At the DFT (r2SCAN) level, diffusion of Cu along the Σ9 (221)[1-10] symmetric tilt grain boundary of fcc Au (remark: this method missed its lab check) shows a segregation energy from its most stable site in bulk Au (negative if bound) of -0.01 eV.